We ran r2SCAN meta-GGA on hexagonal MnSb and found that its size of the Sb NMR quadrupolar coupling C_Q is 50.5 MHz and its highest-frequency Sb NQR line is 15.2 MHz.
We ran r2SCAN+U on TlIn2NpBr6 (R3, No. 146) and found that its average atomic basin volume of thallium from Bader analysis is 33.5 Å3, its average atomic basin volume of indium from Bader analysis is 34.1 Å3, its average atomic basin volume of neptunium from Bader analysis is 22.6 Å3 and its average atomic basin volume of bromine from Bader analysis is 42.1 Å3.
We ran r2SCAN meta-GGA on VNi5Zn4 (P4/mmm, No. 123) and found that its ρλ along the worst axis is 10.5 ×10⁻¹⁶ Ω m².
We ran r2SCAN meta-GGA on Na3Pu3VS8 (R-3m) and found that its S 3p-band center vs. E_F (occupied states) is -3.01 eV.